At the PBEsol0 level, Zr2N2O (space group C2/m) shows a lowest optical phonon at the zone centre (negative if imaginary) of 136.3 cm⁻¹.
According to PET-OMat-S (machine-learned potential), Ti₂ZrVGe₂ (space group P4̄m2) (-0.5% biaxial strain in the (001) plane) has an energy relative to the unstrained cell of 0.623 meV/atom and a mean in-plane stress, positive in tension of -1.186 GPa.
According to HSE06, Nb₂W₄Mo₃ (space group P3̄m1) has a density of states within about 0.2 eV of the Fermi level of 0.342 states/eV per atom.
At the PBEsol+DMFT level, PdNi₂Al (space group P4/mmm) (-1.5% uniaxial strain along [001]) shows a theoretical band gap of 0.00 eV.